First-principles data

HfV2Ni9 in R-3m by PBE => atomic volume 11.8 Å3/atom